crystal  space group  theory  result
RbLuO2  R-3m  DFT-r2SCAN  mean electron effective mass 0.56 electron masses
RbLuHfO4  P2/m  DFT-r2SCAN  density 6.66 g/cm³; energy above competing phases 50 meV/atom; cohesive energy 6.57 eV/atom
BaP3  P2_1/c  r2SCAN+rVV10  lattice thermal conductivity in r2SCAN with dispersion forces at 300 K in the worst direction 1.49 W/(m K); share of the lattice thermal conductivity that is tunnelling between modes at 300 K by the Boltzmann equation in r2SCAN 7 %; mean width of the phonons, as a share of their frequency, in r2SCAN with dispersion forces at 300 K 1.9 %; ratio of the lattice thermal conductivity in r2SCAN with dispersion forces at 300 K in the best direction to that in the worst 1.5; free path beyond which half of the heat is carried at 300 K by the Boltzmann equation in r2SCAN 27.9 nm; mean lattice thermal conductivity with one isotope of each element at 300 K by the Boltzmann equation in r2SCAN 1.84 W/(m K)
Tl4Ba3S5  P-3m1  r2SCAN+rVV10  density-of-states mass of the electrons 1.90 mₑ; electron mass in the lightest direction 0.59 mₑ; electron mass in the heaviest direction 2.98 mₑ; electrons' distance to the next band at their edge 0.20 eV; density-of-states mass of the holes 0.84 mₑ; hole mass in the lightest direction 0.59 mₑ